compound & space group & theory & D(E$_{F}$) [per eV per atom] \\
\hline
Ca$_{2}$MgOSc & P4/mmm & DFT-r2SCAN & 0.45 \\